Computed values

| compound | system | theory | min. d(C–Ir), adsorbate C to surface Ir [Å] |
|---|---|---|---|
| pyrrole adsorbed on bare Ir(111) | coverage 0.98 per nm², intact | vdW-DF2 | 2.18 |